1. MnInO(AsO4) [P-1]: r²SCAN+U+rVV10 atomic volume 12.6 Å^3/atom
2. Ti3O2 [I4/mmm]: r²SCAN+U calculated density 5.14 g/cc
3. MoCoSi [Imma]: r²SCAN ΔEf -0.42 eV atom⁻¹
4. Ti11CrGa6 [P-62m]: r²SCAN magnetic moment 0.28 μB per atom
5. SnMo2O7 [Pnma]: r²SCAN+rVV10 atomic volume 11.7 Å^3/atom
6. Li2Ti5Se8 [C2/m]: r²SCAN energy of the lowest non-ferromagnetic order relative to the ferromagnetic state -6 meV per magnetic atom
7. Ni4O3(OH)2 [P-3m1]: r²SCAN+U+rVV10 bulk modulus 125 GPa
8. CuGa2O4 (copper(II) gallate) [I4_1/amd]: r²SCAN+U maximum on-site magnetic moment 0.74 μ_B, magnetic polarization J 0.00 T, energy of the lowest non-ferromagnetic order relative to the ferromagnetic state -4 meV per magnetic atom
9. wurtzite beryllium oxide [P6_3mc]: diffusion Monte Carlo on cohesion (with LDA's fixed nodes) atomisation energy per atom calculated with diffusion QMC 6.09 eV atom⁻¹; vs expt.: cohesive energy = 1170 kJ/mol, or 6.063 eV per atom (enthalpy of atomization)
10. Cu2FeAlTe4 [P-4m2]: r²SCAN+rVV10 ΔEf -0.22 eV atom⁻¹
11. Sb2Po2Se [R-3m]: r²SCAN+rVV10 magnetic moment 0.00 μB per atom
12. Ga2MoO6 [P2_1/c]: r²SCAN+rVV10 ΔEf -2.12 eV atom⁻¹